Computed values

GFN1-xTB (tight binding) gives tetragonal PtS (biaxially strained by +2% in the (001) plane) (remark: doubtful: it relaxed to a cell whose proportions differ from the given one's by over 8%) a wavenumber of the lowest-lying optical phonon at the Brillouin zone centre (negative if imaginary) of 76.80 cm-1.
PBEsol gives a sheet of MoCl3 (+3.6% biaxial strain in its plane) a maximum spin magnetic moment on a single atom of 0.799 μ_B, a strain-induced change in total energy of 18.04 meV per atom and an average in-plane stress (tensile positive) of 2.244 N/m.
PBE gives Mn3Al (I4/mmm) a ΔHf of -0.16 eV per atom.
PBE gives Ga2TeSe (Fmmm, orthorhombic) an a of 6.564 angstrom, a b of 11.33 angstrom, a lattice parameter c of 11.44 angstrom, a density ρ of 5.405 g/cc, a mean distance to the closest neighbouring atom of 2.724 angstrom and a shortest bond length from Ga to its first coordination sphere of 2.472 angstrom.